{"formula": "bare Co(0001) versus methylated amorphous SiO2 (a model of SiOCH), with 2.8 Si-CH3 and 1.4 OH per nm²", "case": "initial uptake of bis(ethylcyclopentadienyl)ruthenium with no inhibitor, precursor at 10 Pa", "xc": "transition-state theory on rev-vdW-DF2//r²SCAN+rVV10 (no better than guessing on published processes)", "remark": "this method missed its lab check on sticking probabilities; first steps on ideal surfaces, not a film's selectivity; one patch of a glass that a learned potential made; the slab may have a lower form; this approach missed its lab check on selectivity; uptake on Co(0001) may be too high; uptake on SiOCH may be too high", "log10 of the uptake rate on Co(0001) over that on SiOCH (250 °C)": 16.6, "log10 of the uptake rate on Co(0001) over that on SiOCH (350 °C)": 13.3}